First-principles data

Q: What does PBEsol give for SnGa3Cu2 (Cmmm, #65) (remark: without LO-TO splitting)?
A: The highest phonon wavenumber at q = 0 (without LO–TO splitting) is 173 cm-1.

Q: What does MACE-MPA-0 (machine-learned potential) give for Sr2GeO2Se2 (C2/m) (remark: without LO-TO splitting)?
A: The highest phonon wavenumber at q = 0 (without LO–TO splitting) is 628 cm-1.

Task: estimate the PET-OMat-S (machine-learned potential) result for Sc3Te2Se2 (C2/m) (remark: without LO-TO splitting).
Answer: highest phonon wavenumber at q = 0 (without LO–TO splitting) 248 cm-1

Task: estimate the r²SCAN+D3(BJ) result for C5H8F4N2O (C2/c, #15) (at a pressure of 2 GPa) (remark: without LO-TO splitting).
Answer: highest phonon wavenumber at q = 0 (without LO–TO splitting) 3145 cm-1

Task: estimate the PET-OMat-S (machine-learned potential) result for Sn2PtCo2Pd (P3m1, #156) (remark: without LO-TO splitting).
Answer: highest phonon wavenumber at q = 0 (without LO–TO splitting) 208 cm-1

Task: estimate the SevenNet-0 (machine-learned potential) result for SnCo2Fe (P4/mmm, #123) (remark: doubtful: it relaxed to a cell whose proportions differ from the given one's by over 8%; without LO-TO splitting).
Answer: highest phonon wavenumber at q = 0 (without LO–TO splitting) 235 cm-1

Task: estimate the SevenNet-0+D3(BJ) (machine-learned potential) result for C5H9I4Hg2NO2 (P1, #1) (remark: without LO-TO splitting).
Answer: highest phonon wavenumber at q = 0 (without LO–TO splitting) 3262 cm-1

Task: estimate the PBEsol result for TaBiBa2O6 (R-3, #148) (at a pressure of 6 GPa) (remark: without LO-TO splitting).
Answer: highest phonon wavenumber at q = 0 (without LO–TO splitting) 798 cm-1